DFT results

* O<sub>4</sub>STe (Cc, no. 9), point defect Cl<sub>O</sub> (site 2 of 4), 1 out of 16: r2SCAN calculated largest energy gap near the Fermi level 1.227 eV, calculated electronic gap between occupied and empty levels 1.227 eV
* AlMnPtRh (F-43m, no. 216): r2SCAN lowest optical phonon frequency at Γ (imaginary shown as negative) 161.1 1/cm
* ordered InP<sub>0.625</sub>Sb<sub>0.375</sub> (Pm, no. 6): r2SCAN+rVV10 calculated electronic gap between occupied and empty levels 0.000 eV
* BiCY<sub>3</sub> (P6<sub>3</sub>/mmc, no. 194), (10-10) surface plane, 17.5 Å thick layer: HSE06 (remark: doubtful: it includes the strain energy of another functional's geometry) surface energy 0.49 J/m²
* MnAl (manganese aluminum) (Pm-3m, no. 221), (1 1 0) surface plane, 6.2 Å thick layer: PBEsol WF 4.76 eV
* AlAsC<sub>2</sub>Mn<sub>4</sub> (P-6m2, no. 187): MACE-MPA-0 (machine-learned potential) (remark: without LO-TO splitting) highest phonon wavenumber at q = 0 (without LO–TO splitting) 410 1/cm
* AsPVW (Pmn2<sub>1</sub>, no. 31), (0 1 0) surface plane, 11.4 Å thick layer: HSE06 (remark: doubtful: it includes the strain energy of another functional's geometry) surface energy 2.19 J/m²
* MnFe2Sn (R-3m), neutral Sn-on-Fe antisite, 32-atom cell, from the pure elements: PBEsol (remark: doubtful) formation enthalpy 2.67 eV